Calculated properties

When an O atom (neighbours Zn at 1.91 Å (which has 4 O), Zn at 1.93 Å (4 O), In at 2.02 Å (5 O)) in a-In-Zn-O (cation ratio In:Zn = 1:5) (defect-free, melt-quenched sample 6, broadened by 1 eV, energy scale aligned to the experimental peak of ZnO) is calculated with LAK with a full core hole on r²SCAN geometries (remark: such values missed their lab check; a learned potential made the glass), the onset of the O K-edge absorption (where the cross-section reaches 0.25 Mb) is 531.30 eV, the centroid of the O K-edge absorption (over 528 to 548 eV) is 538.73 eV, the peak energy of the O K-edge absorption (1st of 4 peaks) is 533.8 eV, the peak energy of the O K-edge absorption (2nd of 4 peaks) is 537.4 eV, the peak energy of the O K-edge absorption (3rd of 4 peaks) is 539.2 eV and the peak energy of the O K-edge absorption (4th of 4 peaks) is 546.5 eV.